{"formula": "ordered In2BiSe0.25S0.75", "sg": "C222", "xc": "r2SCAN meta-GGA", "remark": "doubtful: the cell and its end members may not have kept one structure", "mixing energy relative to In2BiSe and In2BiS in the I41/amd structure [meV/atom]": 1.478}
{"formula": "ordered In2BiSe0.5S0.5", "sg": "F222", "xc": "PET-OMat-S (machine-learned potential)", "mixing energy relative to In2BiSe and In2BiS in the I41/amd structure [meV/atom]": 2.228}